We ran scalar-relativistic CCSD(T) on the isolated neutral Ge–Re diatomic system (lowest state identified, spin-unrestricted SCF) (remark: less sure, as one determinant describes the pair poorly; unlike r2SCAN's) and found that its 2M_S at R = 1.3 Å is 1.
When a Zn atom (bonded to 4 O at 1.93 to 2.01 Å) in amorphous In-Ga-Zn oxide (In:Ga:Zn = 1:3:2) (defect-free, quenched sample 5) is calculated with r²SCAN (remark: such values missed their lab check; a learned potential made the glass), the ⁶⁷Zn quadrupolar coupling constant C_Q is 12.1 MHz and the asymmetry ηQ of the quadrupole coupling tensor is 0.45.